| compound | space group | case | functional | remark | result |
|---|---|---|---|---|---|
| Pd2Si | #189 | - | r²SCAN+SOC | not checked against measurements; the phonons aren't converged | (ρ₀λ)_a, constant mean free path 22.2 ×10⁻¹⁶ Ω m²; ρ₀λ product along c (constant mean free path approximation) 14.4 ×10⁻¹⁶ Ω m²; product of bulk resistivity and electron mean free path, averaged over current directions, with constant mean free path 18.8 ×10⁻¹⁶ Ω m² |
| amorphous In-Ga-Zn oxide (In:Ga:Zn = 4:1:1) | - | O atom (bonded to 4 In; 2.63 Å from the defect) at interstitial H (charge +1; as a hydroxyl; nearest metals In at 2.4 Å, In at 2.8 Å, In at 2.8 Å, In at 2.9 Å and Ga at 3.0 Å) | HSE06 on r²SCAN geometries | such values missed their lab check; a learned potential made the glass | C_Q (e²qQ/h) of ¹⁷O -1.79 MHz |
| a-InGaZnO4 at a low density of 5.24 g/cm³ | - | O atom (bonded to 2 In and 1 Zn; 3.53 Å from the defect) at an O vacancy holding one H (charge -1; as H on metal; the missing O was bonded to 1 In, 1 Ga and 1 Zn; nearest metals Zn at 1.6 Å, Ga at 2.1 Å, In at 2.7 Å, In at 3.6 Å and In at 3.7 Å) | r2SCAN meta-GGA | not checked against measurements; a learned potential made the glass; metals trap two of the electrons, and in HSE06 such forms are almost never as stable as charge +1; includes a lasting rearrangement of the glass; without the cell's charged background, about 0.2 eV higher per unit of positive charge; with the core hole its sign may differ | ΔEB(O 1s, initial state) with respect to the pristine-film O average -0.02 eV; initial-state chemical shift of the O 1s XPS binding energy from the same atom's defect-free value -0.30 eV |
| amorphous HfO2 with 6.7 OH per nm² | - | reaction O-H* + ZrCl4 → O-ZrCl3* + HCl (first ligand exchange), 1.19 nm² cell | r²SCAN+rVV10 | one patch of a glass that a learned potential made | new Zr-O bond length in the product 1.88 angstrom |
| an O vacancy near the interface of monoclinic HfO2(001) on amorphous SiO2 | - | 0.6 Å into the amorphous SiO2 from interface 2, at a site bonded to 1 Hf + 1 Si | TASK | one site in one model; not converged with the cell's size; the same calculation in HSE06 missed its lab check | effective correlation energy U for defect charge q = +1 -1.06 eV |
| wurtzite AlN doped with 8.33% La on the cation sites, with the dopants aligned in continuous columns along the c axis | - | mechanically free, Al44La4N48 cell, lowest of the unconstrained pathways found for reversing the polarization of 48 formula units | HSE06 on r²SCAN+rVV10 geometries | - | computed bandgap energy (at the transition state) 4.08 eV |
| Si2H6 on Ni/Si-terminated NiSi(111) | - | - | optB88-vdW//rev-vdW-DF2 | the same calculation in rev-vdW-DF2 missed its lab check; some starts fell apart, so it may be short-lived | ΔE_ads (negative for stable adsorption) -0.31 eV; formation energy w.r.t. SiH4(g) + H2(g) -0.18 eV |
| pristine α-Al2O3(0001) | - | I atom (in I3Ti; bonded to Ti, and to Al of the surface; one of 3 alike) of reacted TiI4 (split into I3Ti (on Al and O) and I (on Al)), adsorption density 0.73 nm⁻² | PBEsol ΔSCF on r²SCAN+rVV10 geometries | not checked against measurements; other products may be lower; less sure, as electrons probably drifted into a level that the hole pulls down | core-level I 3d5/2 binding-energy shift (relative to I bonded to Ti in gaseous titanium tetraiodide) -0.83 eV |
| hexagonal La2O3(0001) hydroxylated to 10.0 OH groups/nm² | - | surface O atom (bonded to H and 2 La, and to Zr of the adsorbate; donating an H bond to O; 0.1 Å above the adsorbate-free surface's top heavy atom) beside the adsorbed product of the step O-H* + ZrCp(NMe2)3 → O-Zr(C5H5)(NMe2)2* + HNMe2, adsorption density 0.83 nm⁻² | r²SCAN ΔSCF on r²SCAN+rVV10 geometries | its lab check passed, but had no case like this; one of several forms of this termination; the surface is metastable, as it has a lower form; the substrate's O line converged slowly; the product may have lower forms | initial-state contribution to the O 1s core-level shift relative to the substrate peak 1.38 eV |
| TiN(111), with a full layer of NH in the places of the next N | - | reaction N-H* + N-TiCl3* → (N)2TiCl2* + HCl (later ligand exchange; following N-H* + TiCl4 → N-TiCl3* + HCl; the grafted Ti is bonded to one N and two NH of the surface), cell cross-section 0.93 nm² parallel to the surface | rev-vdW-DF2//r²SCAN+rVV10 | not checked against measurements | overall reaction energy, products separated 0.85 eV; surface reaction energy excluding product desorption 0.54 eV; desorption energy E_des (gaseous product) 0.31 eV |
| P in place of Al at the Σ11 (113)[1-10] symmetric tilt boundary of an L1_2 Al3Sc bicrystal | - | 1 solute atom per 1.11 nm² | RPBE | not checked against measurements | lowest segregation energy, referenced to a substitutional site in bulk Al3Sc (negative values favour segregation) -0.61 eV |
| cleavage of the Zr–O bond by aqueous Cl⁻ in the Zr(OH)3-OZr(OH)3 cluster model of ZrO2 | - | 3 additional explicit H₂O, etchant at 1 mol L⁻¹, path starting with binding of the new group at the metal center | r²SCAN-D4/SMD//B3LYP-D4 | this method missed its lab check; the metal has fewer neighbors than in many solids, so may react far more easily than its film; the metal may hold too few waters; ωB97M-V's barriers on metals are below measured ones; forms with a further bridge, which can be much lower, were left out | Gibbs free energy barrier at 25 °C (largest rise from the reactants or any preceding minimum) 46.7 kJ/mol; log10 of the pseudo-first-order Eyring rate constant per bond in s⁻¹ at 25 °C and 1 mol/L etchant 4.6 |
| NH2- and NH-covered beta-phase Si3N4(0001) (6.0 and 6.0 per nm², respectively) | - | surface N atom (bonded to 2 Si, and to Al of the adsorbate; 1.5 Å below the adsorbate-free surface's top heavy atom) beside the adsorbed product of the step N-AlMeCl* + NH3 → N-AlCl(NH2)* + CH4 (earlier: AlMe2Cl monomer binds at N-H and loses Me as CH4), adsorption density 0.67 nm⁻² | r²SCAN ΔSCF on r²SCAN+rVV10 geometries | its lab check passed, but had no case like this; the product may have lower forms | N 1s binding energy (referenced to the vacuum level of the adsorbate-free surface, calibrated to one measured line) 399.93 eV; N 1s binding energy shift relative to the substrate peak -0.49 eV; initial-state contribution to the N 1s core-level shift relative to the substrate peak -0.59 eV; final-state term of ΔEB(N 1s) relative to the substrate peak 0.10 eV |
| a stack of amorphous ZrO2 between TiN(001) electrodes with 5.2 more O per nm² | - | interface 2 | r2SCAN meta-GGA | one small model of the interface | number of N-Zr bonds per unit area across the electrode/oxide interface 1.7 per nm²; ⟨d(N-Zr)⟩ for bonds from the electrode to the oxide 2.74 angstrom; number of Ti-O bonds per unit area across the electrode/oxide interface 12.9 per nm²; ⟨d(Ti-O)⟩ for bonds from the electrode to the oxide 1.90 angstrom |
| CH3C(CH)O* fragmentation step giving CH3CO* + CH* on an Ir(211) slab | - | - | optB88-vdW//rev-vdW-DF2 | not checked against measurements | ΔrE for separately adsorbed species -0.44 eV |
| bulk InP (F-43m) in which 1.56% of the indium sites are occupied by beryllium (impurity density 3.1×10²⁰ cm⁻³) | - | neutral dopants in a periodic supercell, lattice constants fixed at the undoped r2SCAN+rVV10 values, without SOC | LAK on r²SCAN geometries | not checked against measurements | Fermi level penetration into the valence band (rigid bands of the pure host, same hole density) 0.106 eV; density of states at EF with the host bands unperturbed and EF shifted to give the same hole concentration 4.4e+21 per eV per cm³ |